First-principles data

Q: What does DFT-r2SCAN give for BiGaO3 (Pcca)?
A: The theoretical density is 7.80 g/cm3, the energy above the convex hull of competing phases is 16 meV per atom and the cohesive energy of the solid is 4.41 eV per atom.

Task: estimate the DFT-r2SCAN result for Ni₈Si (I4/mmm, #139).
Answer: net spin moment 0.43 μB/atom

Task: estimate the DFT-r2SCAN result for Pd₁₂Sr₂Si₇ (P6̄, #174).
Answer: ΔH_f -0.73 eV per atom

Task: estimate the DFT-HSE06 result for Zr₂Gd₂O₇ (Fd3̄m, #227).
Answer: calculated bandgap energy 4.60 eV

Q: What does DFT-r2SCAN give for UBaO₄ (Pbcm, #57)?
A: The shear modulus G is 41 GPa and the tensile modulus is 108 GPa.

Task: estimate the DFT-r2SCAN result for Al₂Mg₂O₅ (Ima2, #46).
Answer: net spin moment 0.00 μB/atom

Task: estimate the the study of a defect (r²SCAN, against HSE06's band edges) result for interstitial Mg in BaAl4O7 (Pnma).
Answer: E_f(defect) at E_F = (E_V + E_C)/2 for the most favorable chemical potentials -1.20 eV and energy to form the interstitial from its elemental reservoir at a mid-gap Fermi level -1.86 eV

Task: estimate the r²SCAN+rVV10 result for luzonite Ga₀.₇₅Al₀.₂₅As.
Answer: effective electron mass m_n* in the direction of lowest mass 0.12 m0, electron effective mass in the heaviest direction 0.12 m0, splitting between the lowest and next conduction bands at the conduction band minimum 0.38 eV, minimum energy separation to the next conduction band for states near the CBM 0.00 eV, energy of the lowest opposite-spin conduction state above the conduction band minimum 0.00 eV and minimum eigenvalue of the hole effective-mass tensor 0.40 m0